With DFT-PBE, we obtain for the delta-tungsten mononitride(11-20) surface (P-6m2) (d<sub>slab</sub> = 5.7 Å) (remark: doubtful) a density of states within about 0.2 eV of the Fermi energy of 0.315 states/eV per atom.